Simulation summary

Compound  Symmetry  System  Theory  Remark  Result  expt.
Ba4PtCuZn2  Amm2  -  r²SCAN+rVV10  -  atomic volume 36.5 A^3/atom  -
film of a-Sr<sub>0.9</sub>Si<sub>0.1</sub>O<sub>1.1</sub> on GaN  -  -  r²SCAN with hybrid band edges  a learned potential made the glass; this method missed its lab check  valence-edge offset (hole barrier) 0.018 eV  -
CuTiPSe<sub>5</sub>  P-1  Mn<sub>Cu</sub>, most favourable growth environment for this defect, position 2i, (x, y, z) = (0.45, 0.73, 0.86)  r²SCAN+rVV10 with HSE06 band edges  further charges may be stable  E<sub>form</sub> (E<sub>F</sub> at midgap) 1.22 eV  -
V<sub>6</sub>PtSb  Pm-3  -  r²SCAN  -  Curie–Weiss temperature 1.4 K  -
Cu<sub>2</sub>CdGeTeSe<sub>3</sub>  Cm  H<sub>i</sub>  HSE06  -  (-1/+1) thermodynamic transition level above the valence band edge 0.63 eV; (-1/+1) thermodynamic transition level below the conduction band edge 0.17 eV  -
VWCoIr  Pmmm  -  r²SCAN  -  asymmetry parameter of the electric field gradient at W 0.46  -
HfS2 on Bi2Te2Se  -  -  r²SCAN+rVV10 with HSE06 band edges  -  CBO (HfS<sub>2</sub> relative to Bi<sub>2</sub>Te<sub>2</sub>Se) 0.283 eV  -
KOsCl6  R-3  189Os Mössbauer spectrum  r²SCAN+rVV10  -  δ(Os) relative to the ¹⁸⁹Ir source 0.14 mm/s; Mössbauer quadrupole coupling of osmium 0.89 mm/s; V<sub>zz</sub>(Os) 1.26 ×10²¹ V/m²; asymmetry parameter of the electric field gradient at Os 0.00  -
TiVZn  P2<sub>1</sub>/m  -  r²SCAN+SOC  -  m<sub>orb</sub>(Ti) for M ∥ [1 0 −3] -0.008 μ_B; m<sub>orb</sub>(V) for M ∥ [1 0 −3] -0.015 μ_B  -
Ca<sub>2</sub>LaSc  P4mm  -  r²SCAN  -  average Bader charge of Sc -1.24 e  -
MgSO<sub>3</sub>·6H<sub>2</sub>O  R3  -  r²SCAN+rVV10  -  square root of the per-axis mean-square displacement (MSD) of Mg at 298 K 0.121 Å; square root of the per-axis mean-square displacement (MSD) of H at 298 K 0.185 Å; square root of the per-axis mean-square displacement (MSD) of S at 298 K 0.138 Å; square root of the per-axis mean-square displacement (MSD) of O at 298 K 0.156 Å  -
BaIr<sub>2</sub>Ga<sub>2</sub>B  P4/mmm  -  r²SCAN  -  Ir quadrupolar coupling constant C<sub>Q</sub> (absolute value) 410 MHz; highest nuclear quadrupole resonance frequency of iridium 206 MHz  -
CrNi<sub>12</sub>Si<sub>3</sub>  P4/mmm  -  r²SCAN+SOC  -  orbital moment μ<sub>L</sub> of Cr for spins parallel to the c axis -0.007 μ_B; orbital moment of Cr for a-axis magnetisation 0.001 μ_B  -
WIr<sub>2</sub>  Cmcm  -  r²SCAN  -  asymmetry parameter of the electric field gradient at W 0.03  -
TbSF  P4/nmm  S<sub>F</sub>  HSE06  4f levels left out  (-1/+1) thermodynamic transition level above the valence band edge 0.90 eV; (-1/+1) thermodynamic transition level below the conduction band edge 1.27 eV  -
CaFeRuAs<sub>2</sub>  I-4m2  -  r²SCAN  -  Neel temperature 544 K; lowest spin-wave speed c<sub>min</sub> 36 km/s  -
B27-TiB  -  -  r²SCAN0  -  enthalpy of formation -0.92 eV atom⁻¹  formation enthalpy = -160.25 kJ/mol (single crystal, 298.15 K, reduced from 2340 K using estimated entropy and heat capacity; uncertainty 38 kJ/mol, Knudsen effusion mass spectrometry)
CuZnGaSe<sub>3</sub>  Cm  F<sub>Se</sub>, 2a (0.5, 0, 0.76)  HSE06  -  (-1/+1) thermodynamic transition level above the valence band edge 1.05 eV; (-1/+1) thermodynamic transition level below the conduction band edge 0.15 eV  -
V<sub>2</sub>MnFe  P4/mmm  -  r²SCAN  may be wrong, to judge by measurements  Curie point T<sub>c</sub> 2470 K; T<sub>MF</sub> 3150 K; Curie–Weiss temperature -5210 K; width of the magnon spectrum 902 meV; spin-wave exchange stiffness D 8720 meV Å²; micromagnetic exchange constant 65 pJ/m  -
KHoS<sub>2</sub>(10-14)/PbS(110)  -  -  r²SCAN+rVV10 with HSE06 band edges  4f levels left out; this method missed its lab check  CBO (KHoS<sub>2</sub> relative to PbS) 1.76 eV  -
Cu2B2Se3S  C2  -  GW (G₀W₀@r²SCAN)  -  computed E<sub>g</sub> (direct) 2.51 eV; computed electronic band gap E<sub>g</sub> with SOC included 2.50 eV; computed minimum direct band gap with spin-orbit coupling 2.50 eV  -
Bi<sub>2</sub>Ge<sub>3</sub>Te<sub>6</sub>  R3m  p-type transport  HSE06+SOC  -  absolute Seebeck coefficient S(T = 900 K) at doping level N = 1e+18 cm⁻³ -22 μV K⁻¹; absolute Seebeck coefficient S(T = 900 K) at doping level N = 1e+19 cm⁻³ -20 μV K⁻¹; absolute Seebeck coefficient S(T = 900 K) at doping level N = 1e+20 cm⁻³ 1 μV K⁻¹  -
Sr<sub>4</sub>FeOsO<sub>8</sub>  Cmmm  -  r²SCAN+U  -  V<sub>zz</sub>(Os) 6.29 ×10²¹ V/m²; asymmetry parameter of the electric field gradient at Os 0.12; Os quadrupolar coupling constant C<sub>Q</sub> (absolute value) 131 MHz; highest nuclear quadrupole resonance frequency of osmium 65.6 MHz  -
FePt<sub>6</sub>Cu<sub>5</sub>  Immm  -  r²SCAN+SOC  -  orbital magnetic moment of iron with spins along the b axis 0.074 μ_B; orbital moment of Fe for a-axis magnetisation 0.064 μ_B  -